Calculated properties

When SrMg3 (space group P63/mmc, #194) is calculated with DFT-LDA, the ΔH_mix from the P63/mmc end members Sr and Mg is -54.49 meV atom⁻¹.

When Sr7Mg (space group P-6m2, #187) is calculated with DFT (PBE), the ΔH_mix from the P63/mmc end members Sr and Mg is 38.25 meV atom⁻¹.